{"compound": "InBiO₂S", "space_group": "I4mm", "method": "SevenNet-0 (machine-learned potential)", "lowest optical phonon at the zone centre (negative if imaginary) [cm⁻¹]": -109.8}
{"compound": "ordered In₀.₂Al₀.₈P", "space_group": "R3m", "method": "PBE", "lowest optical phonon at the zone centre (negative if imaginary) [cm⁻¹]": 53.41}
{"compound": "4H-zinc(II) sulfide", "space_group": "P6₃mc", "system": "+3.6% biaxial strain in the (0001) plane", "method": "PBE", "lowest optical phonon at the zone centre (negative if imaginary) [cm⁻¹]": 59.91, "mean electronic relative permittivity": 5.965, "experiment": "unstrained ZnS (phase not stated): electronic permittivity = 5.13 (single crystal, square of refractive index extrapolated to long wavelength, prism refraction)"}
{"compound": "Co₂OS", "space_group": "P6̄m2", "system": "at 10 GPa", "method": "PBEsol", "lowest optical phonon at the zone centre (negative if imaginary) [cm⁻¹]": 170.3}
{"compound": "Ga₇P₄As₃", "space_group": "R3", "system": "+0.5% biaxial strain in the (0001) plane", "method": "PBEsol", "lowest optical phonon at the zone centre (negative if imaginary) [cm⁻¹]": 85.51}
{"compound": "Al₉PdRhEu", "space_group": "P6̄m2", "method": "SevenNet-l3i5 (machine-learned potential)", "lowest optical phonon at the zone centre (negative if imaginary) [cm⁻¹]": 22.94}
{"compound": "AgMo", "space_group": "Cmmm", "method": "r2SCAN", "lowest optical phonon at the zone centre (negative if imaginary) [cm⁻¹]": 66.40}
{"compound": "BaCaZr2O6", "space_group": "Cmcm", "method": "rigid-ion Morse (force field)", "lowest optical phonon at the zone centre (negative if imaginary) [cm⁻¹]": 67.10}
{"compound": "Ni₄Co₂FeMn", "space_group": "Pmm2", "method": "MEAM (force field)", "lowest optical phonon at the zone centre (negative if imaginary) [cm⁻¹]": 137.5}
{"compound": "MoWS₂Se₂", "space_group": "P6̄m2", "method": "r2SCAN+rVV10", "lowest optical phonon at the zone centre (negative if imaginary) [cm⁻¹]": 24.75}
{"compound": "HgCd₂Te₃", "space_group": "I4̄m2", "method": "Stillinger-Weber (force field)", "lowest optical phonon at the zone centre (negative if imaginary) [cm⁻¹]": 51.93}
{"compound": "gamma titanium monoaluminide", "system": "+1.2% biaxial strain in the (100) plane", "method": "LDA", "lowest optical phonon at the zone centre (negative if imaginary) [cm⁻¹]": 262.2}
{"compound": "V₂MnCuSe₇", "space_group": "C2", "method": "PET-OMat-S (machine-learned potential)", "lowest optical phonon at the zone centre (negative if imaginary) [cm⁻¹]": 31.63}
{"compound": "RhCo", "space_group": "P-6m2", "system": "+2.4% biaxial strain in the (10-10) plane", "method": "SevenNet-l3i5 (machine-learned potential)", "lowest optical phonon at the zone centre (negative if imaginary) [cm⁻¹]": 113.2}
{"compound": "BaLaCd10", "space_group": "Pmmm", "method": "PET-MAD-S 1.6 (machine-learned potential)", "lowest optical phonon at the zone centre (negative if imaginary) [cm⁻¹]": 31.70}
{"compound": "Al₄TeSeS₂", "space_group": "P3m1", "system": "at 6 GPa", "method": "r2SCAN+D3(BJ)", "lowest optical phonon at the zone centre (negative if imaginary) [cm⁻¹]": 41.88}